TiFeCoSi (space group F-43m), under biaxial strain of +0.75% in the (001) plane / r2SCAN meta-GGA / lowest optical phonon at the zone centre (negative if imaginary): 247.5 cm⁻¹
ordered Mo0.25W0.75O3 (space group Pm), under biaxial strain of -0.8% in the (001) plane / DFT (PBEsol) / lowest optical phonon at the zone centre (negative if imaginary): -58.51 cm⁻¹
Be3MgSeTe3 (space group R3m), -1.6% uniaxial strain along [0001] / DFT (PBEsol) / lowest optical phonon at the zone centre (negative if imaginary): 33.37 cm⁻¹
HfPdAgAl (space group F-43m), 20 GPa / GAM / lowest optical phonon at the zone centre (negative if imaginary): 151.5 cm⁻¹
AlRuPdIn (space group F-43m) / DFT (PBEsol) / lowest optical phonon at the zone centre (negative if imaginary): 153.7 cm⁻¹
Ca3SiO5 (space group P-43m) / DFT-LDA / lowest optical phonon at the zone centre (negative if imaginary): 141.5 cm⁻¹ / mean electronic relative permittivity: 3.398 / long-wavelength refractive index (mean over directions): 1.843 / birefringence (extraordinary less ordinary index): 0.000 [measured: Ca3SiO5 (alite): refractive index = 1.718 (at 589 nm); Ca3SiO5 (phase not stated): size of the birefringence = 0.009]
In3Al2P4Sb (space group R3m) / PET-OMAD-S (machine-learned potential) / lowest optical phonon at the zone centre (negative if imaginary): 31.47 cm⁻¹
antiperovskite Sr3SnO / optB88-vdW (remark: doubtful: the result may have an error that comes from the set-up or the analysis) / lowest optical phonon at the zone centre (negative if imaginary): 78.58 cm⁻¹
Sr4ZnCdBi4 (space group Cm), +1.2% biaxial strain in the (001) plane / r2SCAN meta-GGA / lowest optical phonon at the zone centre (negative if imaginary): 43.34 cm⁻¹
Ba3FeBi2O9 (space group P-3m1), +2.25% shear, axes [11-20] and [1-100] / PET-OMat-S (machine-learned potential) / lowest optical phonon at the zone centre (negative if imaginary): 51.73 cm⁻¹
ScIn3AlN5 (space group R3m), [1-100] axis strained uniaxially by +1% / HSE06 hybrid DFT / lowest optical phonon at the zone centre (negative if imaginary): 57.30 cm⁻¹
Ge3Si11 (space group I-4m2) / r2SCAN meta-GGA / lowest optical phonon at the zone centre (negative if imaginary): 73.33 cm⁻¹ / mean lattice thermal conductivity at 300 K: 53.35 W/(m K) / lattice thermal conductivity across the c axis at 300 K: 65.89 W/(m K) / mean lattice thermal conductivity at 300 K with a single isotope of each element: 59.97 W/(m K)
MgCd3S3Se (space group P3m1), 1 GPa / DFT-LDA / lowest optical phonon at the zone centre (negative if imaginary): 30.42 cm⁻¹
Mg2CdZnTe4 (space group R3m) / PET-OMAD-S (machine-learned potential) / lowest optical phonon at the zone centre (negative if imaginary): 22.01 cm⁻¹
CaSb2SnO6 (space group R3), +2.25% shear, axes [1-100] and [0001] / r2SCAN meta-GGA (remark: doubtful) / lowest optical phonon at the zone centre (negative if imaginary): 35.42 cm⁻¹ / mean electronic relative permittivity: 3.765 / long-wavelength refractive index (mean over directions): 1.940
La2Zn2AsSbO2 (space group P4mm), +2.4% biaxial strain in (001), no Poisson relaxation / HSE06 hybrid DFT / lowest optical phonon at the zone centre (negative if imaginary): 43.56 cm⁻¹
ScPdAg (space group Cmcm), +3% shear, axes [010] and [100] / PET-MAD-S 1.6 (machine-learned potential) / lowest optical phonon at the zone centre (negative if imaginary): 58.78 cm⁻¹
TiSnGe2O8 (space group Imm2) / DFT (PBEsol) / lowest optical phonon at the zone centre (negative if imaginary): 74.19 cm⁻¹ / mean electronic relative permittivity: 5.303 / long-wavelength refractive index (mean over directions): 2.303
monoclinic AlNbO4 (space group C2/m), +2% biaxial strain in the (001) plane, other dimensions held / r2SCAN meta-GGA / lowest optical phonon at the zone centre (negative if imaginary): 113.7 cm⁻¹ / mean electronic relative permittivity: 3.911 / long-wavelength refractive index (mean over directions): 1.978
VCrNi8 (space group P4/m), under biaxial strain of +1.2% in the (001) plane / r2SCAN meta-GGA / lowest optical phonon at the zone centre (negative if imaginary): 154.4 cm⁻¹
Zr3S2Se4 (space group P-3m1), on the lattice of Pt3S2Se4 / HSE06+D3(BJ) (remark: doubtful: it relaxed to a cell whose proportions differ from the given one's by over 8%) / lowest optical phonon at the zone centre (negative if imaginary): 71.87 cm⁻¹
Y2AgSi (space group Amm2) / MACE-MPA-0 (machine-learned potential) / lowest optical phonon at the zone centre (negative if imaginary): 97.10 cm⁻¹
Sn2GeSe6 (space group R-3) / vdW-DF2 / lowest optical phonon at the zone centre (negative if imaginary): 48.59 cm⁻¹
cubic MnZrF6 (space group Fm-3m) / PET-OMat-S (machine-learned potential) / lowest optical phonon at the zone centre (negative if imaginary): 22.08 cm⁻¹
Al2CS (space group I-42d) / r2SCAN meta-GGA / lowest optical phonon at the zone centre (negative if imaginary): 201.5 cm⁻¹ / mean electronic relative permittivity: 6.021 / long-wavelength refractive index (mean over directions): 2.454 / birefringence (extraordinary less ordinary index): -0.064
Mo2GaC MAX phase (space group P6_3/mmc) / HSE06 hybrid DFT / lowest optical phonon at the zone centre (negative if imaginary): 81.42 cm⁻¹
SrCd5 (space group P6/mmm) / r2SCAN meta-GGA / lowest optical phonon at the zone centre (negative if imaginary): 38.44 cm⁻¹
Ti3Mn2Fe (space group P4/mmm), under biaxial strain of -3% in the (001) plane / DFT (PBEsol) / lowest optical phonon at the zone centre (negative if imaginary): 114.4 cm⁻¹
NiAgTe (space group F-43m) / DFT (PBEsol) / lowest optical phonon at the zone centre (negative if imaginary): 118.7 cm⁻¹ / electron-phonon coupling constant λ: 0.356 / electrons' mean free path at 300 K: 7.149 nm
SnSTe (space group I2_12_12_1) / DFT-LDA (remark: doubtful: it relaxed to a cell whose proportions differ from the given one's by over 8%) / lowest optical phonon at the zone centre (negative if imaginary): -37.81 cm⁻¹
SrMoF6 (space group P312), +1.6% biaxial strain in the (11-20) plane / DFT (PBEsol) / lowest optical phonon at the zone centre (negative if imaginary): -40.19 cm⁻¹
TiMoSSe3 (space group P3m1) / HSE06+D3(BJ) / lowest optical phonon at the zone centre (negative if imaginary): 34.00 cm⁻¹